Calculated properties

| Formula | Space group | Functional | Refractive index at 589 nm (along a) | Refractive index at 589 nm (along b) | Refractive index at 589 nm (along c) |
|---|---|---|---|---|---|
| Cl2Hg7O3 | No. 57 | r2SCAN shifted to the HSE06 gap | 2.66 | 3.07 | 2.44 |